DFT results

Formula, Space group, System, Theory, Result
SnSi2Ge3, No. 156, (0001)-plane biaxial strain: +2%, DFT (PBEsol), lattice constant a 4.129 Å; lattice constant c 9.877 Å; density 4.472 g/cm³; mean distance to the nearest neighbour 2.444 Å; shortest distance from Ge to its first shell of neighbours 2.389 Å; longest distance from Ge to its first shell of neighbours 2.646 Å
Ba2TaSnO6, No. 123, (001)-plane biaxial strain: +1.2%, DFT (PBEsol), lattice constant a 4.198 Å; lattice constant c 8.368 Å; density 7.547 g/cm³; mean distance to the nearest neighbour 2.220 Å; shortest distance from Ta to its first shell of neighbours 1.946 Å; longest distance from Ta to its first shell of neighbours 2.099 Å